| crystal | method | density of states within about 0.4 eV of the Fermi level [states/eV per atom] |
|---|---|---|
| anti-ThCr2Si2-type La₂BiO₂ | HISS | 0.129 |